Compound, Space group, System, Theory, Result
intermetallic Ta₂RuFe₃, #194, "Ta(Ru)⁰ defect, 36-atom supercell", PBEsol+DMFT, largest paramagnetic-state d-shell local moment at long times 0.705 μB; largest unscreened (instantaneous) d-shell local moment 1.969 μB
Zr₂TiC₂ (zirconium titanium carbide), #12, "(010) facet, 4.7 Å slab", r²SCAN, average nearest-neighbour interatomic distance 2.163 angstrom; separation of the film's two opposite outermost atomic planes 2.307 angstrom; shortest interatomic distance 2.077 angstrom
Ba₂SnTe₃ (barium tin telluride), #15, "(001) facet, 9.0 Å slab", GGA-PBEsol, E_vac − E_CBM 2.23 eV
hexagonal gallium nitride, -, "Eu(Ga) defect, substituted fraction x = 1/18", r²SCAN, net magnetic moment of the simulation cell (spin only) 6 μB; maximum spin magnetic moment on a single atom 6.028 μB
intermetallic Lu₂NiGa, #123, -, BEEF-vdW, D(E) averaged from about 0.4 eV below to about 0.4 eV above EF 0.549 states/eV per atom
Ga₇N₃P₄, #8, -, SOGGA, theoretical energy separation between the highest filled and lowest empty states 0.000 eV
ordered Hg₀.₂₅Zn₀.₇₅S, #160, "V(Hg)⁰ defect (site 2 of 2), vs. pure elements, 48 atoms/cell", MACE-MPA-0 (machine-learned potential), formation enthalpy 1.43 eV
Ni₅SiS₂, #139, -, r²SCAN+D3(BJ), D(E) averaged from about 0.4 eV below to about 0.4 eV above EF 0.547 states/eV per atom